formula, symmetry, method, heat of formation [eV per atom]
trigonal Pt2SSe3, P-3m1, r²SCAN+rVV10, -0.5